SiH2(NEt2)2 adsorbed on Si(100)-(2×1), with one OH and one H on each dimer, and every OH on the same side of the row, coverage 0.42 per nm², intact | ωB97M-V//r2SCAN+rVV10 (remark: not checked against measurements) | adsorption energy (negative if bound): -0.84 eV
RuO3 adsorbed on Ru(0001) precovered with 3.9 C per nm², 1.02 nm² cell | RPBE//rev-vdW-DF2 (remark: the same calculation in rev-vdW-DF2 missed its lab check on clean surfaces; the layer rearranges into a higher form than its reference, and a lower one may exist; an adsorbed state may be short-lived; the search may have missed a lower arrangement of the layer) | adsorption energy E_ads (negative = bound): -2.44 eV | adsorption energy relative to that on the clean surface (positive = destabilized): 1.12 eV
BiPh3 adsorbed on bare Cu(111), undissociated, 0.67 molecules/nm² | vdW-DF2 (remark: the same calculation in r2SCAN+rVV10 missed its lab check; at best metastable, as a reacted form is lower in r2SCAN+rVV10) | adsorption energy (negative if bound): -0.92 eV
AlCl3 on amorphous HfO2 with fluorine at 6.7 per nm², undissociated, 0.84 molecules/nm² | r2SCAN+rVV10 (remark: not checked against measurements; one small patch, and a learned potential made the glass; counts from the monomer, though the vapour can be largely dimers; the surface is metastable, as it has a lower form) | adsorption energy (negative if bound): -2.34 eV
H2S adsorbed on bare amorphous Al2O3, coverage 0.90 per nm², intact | RPBE-D3//r2SCAN+rVV10 (remark: not checked against measurements; one small patch, and a learned potential made the glass; at best metastable, as a reacted form is lower in r2SCAN+rVV10) | adsorption energy (negative if bound): -0.81 eV
SiMe3Cl adsorbed on β-Si3N4(0001) with 6.0 OH and 6.0 NH per nm², coverage 0.67 per nm², intact | RPA@PBEsol//r2SCAN+rVV10 (remark: not checked against measurements; the surface is metastable, as it has a lower form) | adsorption energy (negative if bound): -0.32 eV
atomic Cl adsorbed on α-cristobalite SiO2(101) with 4.9 Si-H per nm², adsorbate surface density 0.61 × 10¹⁸ m⁻² | rev-vdW-DF2//r2SCAN+rVV10 (remark: not checked against measurements; at best metastable, as a reacted form is lower in r2SCAN+rVV10) | adsorption energy (negative if bound): -0.67 eV | E(adsorbate/surface) − E(surface) − ½E(Cl2): 0.75 eV
BuSH adsorbed on bare monoclinic WO3(001), undissociated, 0.92 molecules/nm² | HSE06-D3//r2SCAN+rVV10 (remark: not checked against measurements) | adsorption energy (negative if bound): -1.31 eV
GaCl3 adsorbed on hydroxylated wurtzite ZnO(0001), with 5.6 bridging OH per nm², coverage 0.92 per nm², intact | rev-vdW-DF2//r2SCAN+rVV10 (remark: not checked against measurements; partly dissociated, with a bond stretched by over 18%; the slab has an unscreened polarization field; counts from the monomer, though the vapour can be largely dimers; at best metastable, as a reacted form is lower in r2SCAN+rVV10; a bond of the surface opens) | adsorption energy (negative if bound): -2.72 eV
MoCp(CO)2(NO) adsorbed on Mo(110) precovered with 1.7 (Cp) per nm², A = 1.75 nm² | optB88-vdW//rev-vdW-DF2 (remark: the same calculation in rev-vdW-DF2 missed its lab check on clean surfaces; an adsorbed state may be short-lived; it may split as it lands) | adsorption energy E_ads (negative = bound): -6.17 eV
CH3COOH adsorbed on bare Rh(111), undissociated, 1.01 molecules/nm² | rev-vdW-DF2 (remark: the same calculation in r2SCAN+rVV10 missed its lab check) | adsorption energy (negative if bound): -0.83 eV
H2 adsorbed on TiN(111), with a full layer of NH in the places of the next N, coverage 1.08 per nm², intact | rev-vdW-DF2 (remark: not checked against measurements; an idealized termination) | adsorption energy (negative if bound): -0.06 eV